Computed values

## NiPtSi2(010) slab (space group Pmc2_1), film thickness 17.3 Å
r2SCAN+SOC results
remark: doubtful: it includes the strain energy of another functional's geometry
E_surf: 2.23 J/m^2

## SnTiHf4SiGeO16 (space group Pmmm)
DFT (PBE) results
directionally averaged hole effective mass (harmonic mean): 1.881 m0

## lithium calcium silicate (Li2CaSiO4) (space group I-42m), (100)-oriented surface, film thickness 5.0 Å
DFT (r2SCAN) results
E_surf: 1.10 J/m^2

## ScInO3 (space group R-3)
DFT (r2SCAN) results
lattice constant a: 5.476 Å
unit cell dimension c: 15.19 Å